{"compound": "V2W", "space_group": "Fd-3m, No. 227", "system": "neutral vanadium vacancy, 24 atoms per supercell", "method": "HSE06 hybrid DFT", "density of states within about 0.4 eV of the Fermi level [states/eV per atom]": 0.521}
{"compound": "pyrite-type PdN2", "method": "HSE06 hybrid DFT", "calculated widest gap near the Fermi level [eV]": 0.907, "calculated gap between filled and empty levels [eV]": 0.907}
{"compound": "Ba4Ga3Ge", "space_group": "Pmm2", "system": "neutral Ba vacancy (next to 8 Ba, 5 Ga and 2 Ge), 32-atom cell", "method": "r2SCAN meta-GGA", "density of states within about 0.4 eV of the Fermi level [states/eV per atom]": 0.769}
{"compound": "ScHf2Zr4(11-20) slab", "space_group": "R-3m, No. 166", "system": "d_slab = 6.4 Å", "method": "DFT (PBEsol)", "remark": "doubtful: this method may have relaxed the cell to another structure than the given one", "work function [eV]": 3.31}
{"compound": "Mg2InCr3S8", "space_group": "R-3m", "system": "Cl substituting for S (next to 3 Cr and 1 Mg), 1 in 16", "method": "PET-OMat-S (machine-learned potential)", "remark": "not the ground state", "substitution energy [eV]": -0.17}
{"compound": "CuBC4N4", "space_group": "P-43m", "system": "In substituting for B, 1 in 4", "method": "evGW0@r²SCAN", "calculated widest gap near the Fermi level [eV]": 5.475, "calculated gap between filled and empty levels [eV]": 5.475}
{"compound": "TaMo8", "space_group": "I4/mmm, No. 139", "method": "v2-sregTM", "density of states within about 0.4 eV of the Fermi level [states/eV per atom]": 0.579}
{"compound": "YAg9Bi2", "space_group": "P-1, No. 2", "system": "neutral Ag antisite on the Bi site, 36-atom cell, μi = μi(pure element)", "method": "HSE06 hybrid DFT", "remark": "doubtful: it includes the strain energy of another functional's geometry", "defect formation energy [eV]": 0.29}
{"compound": "TaSnPt2Se8", "space_group": "Pm, No. 6", "system": "sheet, 2-layer slab", "method": "r²SCAN+D3(BJ)", "density of states within about 0.2 eV of the Fermi level [states/eV per atom]": 0.291}
{"compound": "YGeS", "space_group": "P4/nmm", "system": "(101) surface, 13.7 Å film", "method": "r2SCAN meta-GGA", "surface energy [J/m2]": 0.87}
{"compound": "ZrSn3S8", "space_group": "P3m1, No. 156", "system": "Pb-on-Sn substitution (site 3 of 3), 16.7% Pb-doped", "method": "HSE06+D3", "calculated widest gap near the Fermi level [eV]": 1.380, "calculated gap between filled and empty levels [eV]": 1.380}
{"compound": "Ca4AuAgN2(010) slab", "space_group": "Amm2, No. 38", "system": "d_slab = 8.8 Å", "method": "r²SCAN+D3(BJ)-ATM", "work function [eV]": 3.00}
{"compound": "Y2ScGaN", "space_group": "P4/mmm, No. 123", "system": "neutral Ga antisite on the Sc site, 30-atom cell, μi = μi(pure element)", "method": "SevenNet-l3i5 (machine-learned potential)", "defect formation energy [eV]": 1.07}
{"compound": "In6P2As3Sb", "space_group": "P3m1", "system": "Sn substituting for P (site 1 of 2), 1 in 6", "method": "r²SCAN+SOC", "remark": "doubtful", "substitution energy [eV]": 0.68}
{"compound": "Sr2ZnGeN", "space_group": "P2_1/m, No. 11", "method": "DFT (PBEsol)", "volume [Å³/atom]": 22.6}
{"compound": "InBPSb", "space_group": "P3m1", "method": "BEEF-vdW", "calculated band gap [eV]": 0.29}
{"compound": "Rh6CoNiAl8", "space_group": "I4/mmm, No. 139", "method": "MACE-MPA-0 (machine-learned potential)", "shear modulus (Hill average) [GPa]": 98.29, "Young's modulus (Hill average) [GPa]": 252.6, "highest zone-centre vibration of the computed cell [cm⁻¹]": 365.6, "energy of mixing from Rh3CoAl4 and Rh3NiAl4 in the P4/mmm structure [meV/atom]": 4.221, "Poisson's ratio (Hill average)": 0.285, "longitudinal speed of sound in a polycrystal [km/s]": 6.595}
{"compound": "Ag2MnI4", "space_group": "P-42m", "method": "rVV10", "largest spin moment on one atom [μB]": 4.369}
{"compound": "GeO2(010) slab", "space_group": "Pna2_1, No. 33", "system": "d_slab = 7.2 Å", "measured": "bulk GeO2 (amorphous): optical gap 5.63 eV", "method": "DFT (PBEsol)", "calculated band gap [eV]": 2.26}
{"compound": "AuCu4", "space_group": "Immm, No. 71", "system": "neutral Au antisite on the Cu site (next to 1 Au and 11 Cu), supercell of 35 atoms, under copper-rich conditions", "method": "r²SCAN+SOC", "remark": "doubtful: it includes the strain energy of another functional's geometry", "defect formation energy [eV]": -0.08}
{"compound": "PbCd2Te3", "space_group": "P1, No. 1", "system": "neutral Pb antisite on the Cd site (site 1 of 4), 36-atom cell, μi = μi(pure element)", "method": "r2SCAN meta-GGA", "defect formation energy [eV]": 0.58}
{"compound": "WRh2Cu", "system": "(100) film, approximately 8 Å in thickness, {110}-oriented in the parent tetragonal frame, silver in place of the outermost copper", "method": "BEEF-vdW", "work function [eV]": 5.03}
{"compound": "Na2LiRhH6", "space_group": "P-3m1, No. 164", "system": "neutral Li vacancy, 60-atom cell, μi = μi(pure element)", "method": "r²SCAN+D3(BJ)-ATM", "defect formation energy [eV]": 4.38}
{"compound": "Cd2Hg4Se3Te3", "space_group": "Cm, No. 8", "system": "neutral Hg vacancy (next to 1 Se and 3 Te), 36-atom cell, μi = μi(pure element)", "method": "HSE06 hybrid DFT", "remark": "doubtful: it includes the strain energy of another functional's geometry", "defect formation energy [eV]": 2.58}